NbW2MoSe8 (Pmm2) (+0.75% biaxial strain in the (010) plane) was studied in r2SCAN+D3(BJ) (remark: doubtful: the average over energy may be far from the value at the Fermi level itself, and can even change the other way), where its density of electronic states g(E) within roughly 0.4 eV on either side of the Fermi level equals 0.233 states/eV per atom.
Within PET-OMAD-S (machine-learned potential), TaNbV2O10 (Pm) (+2.4% biaxial strain in the (100) plane) is found to have an average volume per atom of 13.2 Å³ per atom.
rhombohedral FePdNi2 (R3m) was studied in r2SCAN+rVV10, where its density of electronic states g(E) within roughly 0.2 eV on either side of the Fermi level equals 0.956 states/eV per atom, its avg. Fermi velocity vF equals 3.323 10⁵ m/s, its near-EF spin polarization equals -70.42 % and its maximum site-projected spin moment equals 3.045 μB.
Within GFN1-xTB (tight binding), rhombohedral Al5P2As3 (R3m) is found to have a bulk modulus B0 of 68 GPa.
Within rVV10, Pd2SnGe (Pmn21) (-1% uniaxial strain along [100]) is found to have a density of electronic states g(E) within roughly 0.2 eV on either side of the Fermi level of 0.284 states/eV per atom, an E(ε) − E(0) of 0.249 meV atom⁻¹ and a uniaxial stress (tension positive) of -0.381 GPa.
tetragonal HfTi3N4 (P4/mmm) ((100) plane strained biaxially by +1.5%) was studied in GFN1-xTB (tight binding), where its average volume per atom equals 9.6 Å³ per atom.
rhombohedral SnSiSb2 (R3m) was studied in DFT-LDA (remark: doubtful: differences from other cells or methods may come from unequal k-meshes, smearings or other settings; without LO-TO splitting), where its highest optical phonon frequency at Γ equals 385 1/cm.
Within r2SCAN meta-GGA, D019 YAl3 (P63/mmc) is found to have an average volume per atom of 19.6 Å³ per atom.
orthorhombic Al5P4As (Imm2) (uniaxial [100] strain of -3%) was studied in GFN1-xTB (tight binding), where its average volume per atom equals 21.1 Å³ per atom.
Within DFT (PBEsol), Ti3SiO8 (Cmmm) (+3.6% shear strain between [010] and [100]) is found to have a theoretical minimum direct energy gap of 1.574 eV.
Within revPBE, tetragonal LaYAu2Bi4 (P4mm) (uniaxial [100] strain of +2%) is found to have a theoretical VBM–CBM gap of 0.00 eV.
Within DFT-LDA, Fe2CoPd (P4/mmm) (on the lattice of Fe2CoNi) (remark: doubtful) is found to have a magnetic moment of 1.59 Bohr magnetons per atom.
Within TPSS, Y3Sc5N8 (Cmm2) (remark: doubtful: the gap is so narrow that the bands may be crossed or inverted) is found to have a theoretical minimum direct energy gap of 0.061 eV.
Within DFT (PBEsol), Y6ZnInC2 (P4/mmm) is found to have a density of 5.382 g/cc, an avg. NN distance rNN of 2.622 angstrom, a lattice parameter along the a axis of 4.842 angstrom, a c-axis length of 9.709 angstrom and a mean distance between the yttrium site and the 2 closest atoms of 2.423 angstrom.
tetragonal Ba2HfNbO6 (P4/mmm) ([001]–[110] shear strain: +2.25%) was studied in DFT (PBEsol), where its density of electronic states g(E) within roughly 0.2 eV on either side of the Fermi level equals 0.217 states/eV per atom, its E(ε) − E(0) equals 1.886 meV atom⁻¹ and its stress in shear equals 1.926 GPa.
Within DFT-LDA, orthorhombic LiGa2As2 (Cmmm) is found to have an average volume per atom of 17.6 Å³ per atom.
Within DFT (PBEsol), cubic tungsten carbide (Fm-3m) (remark: without LO-TO splitting) is found to have a highest optical phonon frequency at Γ of 422 1/cm.
Within HSE06@PBE, Ruddlesden-Popper Sr2HfO4 (I4/mmm) (P = 4 GPa) is found to have a theoretical VBM–CBM gap of 5.53 eV.
Within r2SCAN meta-GGA, a sheet of VS2 is found to have a density of electronic states g(E) within roughly 0.2 eV on either side of the Fermi level of 0.740 states/eV per atom.
Experiment gives ZnO (P63mc) a formation enthalpy of -348.28 kJ/mol, or -1.8048 eV/atom (298.15 K). tetragonal zinc oxide (P4_2/mnm) was studied in PBE+D3(BJ), where its E_f equals -1.41 eV atom⁻¹.
Within DFT (PBEsol), AgHg (P213) is found to have a density of electronic states g(E) within roughly 0.2 eV on either side of the Fermi level of 0.276 states/eV per atom.
Within GFN1-xTB (tight binding), trigonal titanium dioxide (P3_121) ((0001) plane strained biaxially by +2.4%) is found to have an E(ε) − E(0) of 3.599 meV atom⁻¹ and a mean in-plane normal stress in the tension-positive convention of 1.409 GPa.
monoclinic Ru3IrO8 (C2/m) was studied in MACE-MPA-0 (machine-learned potential), where its average volume per atom equals 11.0 Å³ per atom.
hexagonal InPbSi (P6_3/mmc) (lattice parameters set to LiPbSi values) was studied in r2SCAN meta-GGA, where its avg. NN distance rNN equals 2.903 angstrom and its mean distance between the indium site and the 14 closest atoms equals 3.193 angstrom.